With r²SCAN+U, we obtain for interstitial Be in La2NiO4 (Cmce) (remark: with the framework broken) a binding energy E$_{b}$ of one inserted Be atom of -0.32 eV.
Calculations on the Be$_{i}$ defect in Ta$_{2}$V$_{3}$C$_{4}$ (C2/m) with r²SCAN yield a binding energy E$_{b}$ of one inserted Be atom of -2.13 eV, a V(host + one Be atom) − V(host) of 8.8 Å^3 and a difference in total cell magnetic moment (with minus without one interstitial Be atom) of 0.00 μB.
Calculations on interstitial Be in Hf2B3 (Cmcm) with r²SCAN (remark: with one B atom pushed out of its site, with the framework broken) yield a binding energy E$_{b}$ of one inserted Be atom of -3.21 eV.
With r²SCAN, we obtain for the Be$_{i}$ defect in Ti$_{2}$V$_{3}$C$_{4}$ (C2/m) a binding energy E$_{b}$ of one inserted Be atom of -2.10 eV, a V(host + one Be atom) − V(host) of 6.9 Å^3 and a difference in total cell magnetic moment (with minus without one interstitial Be atom) of 0.00 μB.